DFT results

[r2SCAN+rVV10] Ca4ZnSe5 (R3m, #160), (10-11) surface plane: surface energy per unit area = 0.55 J/m²